Computed values

DFT-PBEsol run on alpha-Si3N4, oxygen-for-nitrogen substitution (site 4 of 4), site fraction 1/16 finished: a-axis length = 7.800 Å, cell length c = 5.644 Å, average bond length at the dopant site (3 nearest neighbors) = 1.803 Å, per-atom volume change ΔV/V_0 = 0.832 %
DFT-PBEsol run on tetragonal perovskite PbTiO3, aluminum-for-lead substitution, 25% Al doping finished: a-axis length = 3.876 Å, average bond length at the dopant site (8 nearest neighbors) = 2.352 Å, per-atom volume change ΔV/V_0 = -0.279 %
DFT-PBEsol run on Rh3AgCu4 (P3m1), Mn substituting for Cu (next to 6 Cu and 6 Rh), 6.25% Mn finished: a-axis length = 2.659 Å, cell length c = 17.03 Å, average bond length at the dopant site (12 nearest neighbors) = 2.628 Å, per-atom volume change ΔV/V_0 = 0.184 %
PBE+D3(BJ) run on Hf2ZrSe3Te3 (Cm, No. 8) finished: a-axis length = 19.78 Å, b = 3.796 Å, cell length c = 6.390 Å, density = 7.394 g cm⁻³, avg. NN distance r_NN = 2.732 Å, β angle of the conventional unit cell = 90.91 degrees
DFT-PBE run on InSb (P3m1, No. 156) finished: a-axis length = 4.681 Å, cell length c = 7.708 Å
DFT-PBE run on Fe3Ni2 (Immm, No. 71) finished: a-axis length = 2.627 Å, b = 3.282 Å, cell length c = 13.32 Å, density = 8.241 g cm⁻³, avg. NN distance r_NN = 2.466 Å, closest atom–atom distance = 2.452 Å
DFT-PBE run on C15 HfFe2 (Fd-3m), Pt substituting for Fe, 1 in 16 finished: a-axis length = 7.031 Å, average bond length at the dopant site (6 nearest neighbors) = 2.566 Å, per-atom volume change ΔV/V_0 = 1.674 %
DFT-r2SCAN run on YTh3 (Pm-3m, No. 221) finished: a-axis length = 5.061 Å
DFT-r2SCAN run on MnRh2O4 (I41/amd, No. 141), bismuth-for-manganese substitution, site fraction 1/4 finished: a-axis length = 6.170 Å, cell length c = 8.755 Å, average bond length at the dopant site (4 nearest neighbors) = 2.216 Å, per-atom volume change ΔV/V_0 = 4.120 %
PBE+D3(BJ) run on SnGeS2Se2 (Pm, No. 6), bismuth-for-germanium substitution, site fraction 1/4 finished: a-axis length = 5.855 Å, b = 3.694 Å, cell length c = 6.388 Å, average bond length at the dopant site (6 nearest neighbors) = 2.793 Å, per-atom volume change ΔV/V_0 = 2.647 %
DFT-PBE run on rock-salt LaTe, scandium-for-lanthanum substitution, site fraction 1/16 finished: a-axis length = 6.457 Å, average bond length at the dopant site (6 nearest neighbors) = 3.083 Å, per-atom volume change ΔV/V_0 = -1.426 %
DFT-PBEsol run on fcc Ni, substitutional palladium, site fraction 1/27 finished: a-axis length = 3.483 Å, average bond length at the dopant site (12 nearest neighbors) = 2.501 Å, per-atom volume change ΔV/V_0 = 1.681 %